formula; space group; case; method; remark; theoretical band gap [eV]
Mg₂Pt₃O₈; #166; +2% (10-10) biaxial strain; PBEsol; -; 1.7
In₃Cu₅O₄; #5; +2% (001) biaxial strain; mBJ; -; 0.0
ordered SrHf₀.₅Zr₀.₅O₃; #123; -; HSE06@PBE; -; 5.3
PbHgSe2; P3m1; -; LDA; -; 0.2
ordered Ba₀.₅Sr₀.₅HfO₃; #225; -; HSE06@PBE; doubtful: the cell's symmetry or starting geometry may have kept it from a lower structure; 5.4
Si₂GeO₆; #5; -3% (001) biaxial strain; vdW-DF2; -; 4.1
HfSi5C3Ge3; P3m1; -; SCAN; -; 0.0
SnSi2O6; C222; -; HSEsol; -; 4.9